We ran HSE06 ΔSCF on r2SCAN+rVV10 geometries on a surface Zn atom (bonded to 3 O, and to N of the adsorbate; 1.1 Å below the adsorbate-free surface's top heavy atom) beside the adsorbed product of the step O-H* + In(NMe2)3 → O-In(NMe2)2* + HNMe2 on hydroxylated wurtzite ZnO(0001), with 5.6 bridging OH per nm² (coverage 0.92 per nm²) (remark: its lab check passed, but had no case like this; the slab has an unscreened polarization field; the slab's own field lowers the top's lines by roughly 0.2 eV against the substrate's; its calibration, in a metal, may not carry over; the product may have lower forms; less sure, as electrons probably drifted into a level that the hole pulls down) and found that its Zn 2p3/2 binding energy (referenced to the vacuum level of the adsorbate-free surface, calibrated to one measured line) is 1024.34 eV.